DFT results

| Compound | Space group | Method | Volume [Å³/atom] |
|---|---|---|---|
| Ag3Au12Sb | P4/mmm | DFT-r2SCAN | 17.9 |
| Hf3Mo2Zn | Cmmm, orthorhombic | DFT-r2SCAN | 18.1 |
| ScTi5Ga6 | C2/m, monoclinic | DFT-r2SCAN | 16.0 |
| BaNiScS3 | P-1, triclinic | DFT-r2SCAN | 22.1 |
| La2CuGa3Al4 | P-4m2 | DFT-r2SCAN | 19.9 |
| Fe3GaC | R-3m, rhombohedral | DFT-r2SCAN | 11.3 |
| Fr2MgZn3F12 | R-3m | DFT-r2SCAN | 15.3 |
| Mg14TiZn | P-6m2, hexagonal | DFT-r2SCAN | 21.5 |
| AlTe | R3m | r²SCAN+rVV10 | 31.3 |
| Sc6ZnTe2 | P-62m, hexagonal | DFT-r2SCAN | 22.3 |
| MgCo2F6 | R3, rhombohedral | r²SCAN+U | 12.2 |
| Mn2AtBr3 | P-3m1, trigonal | r²SCAN+U+rVV10 | 29.8 |